Computed values

We ran CCSD(T)//ωB97X-D3(BJ) on dissociative ionisation of gas-phase N2F2 by electron impact, giving NF⁺, neutral NF and 2 outgoing electrons (parent molecule: difluorodiazene) and found that its thermochemical threshold at 0 K is 16.13 eV.